{"compound": "ordered Cu₂Si₀.₅Ge₀.₅S₂Te", "space_group": "Cm", "method": "LDA", "remark": "doubtful: the gap is so narrow that the bands may be inverted", "directional harmonic mean hole mass ⟨1/mh*⟩⁻¹ [mₑ]": 0.205}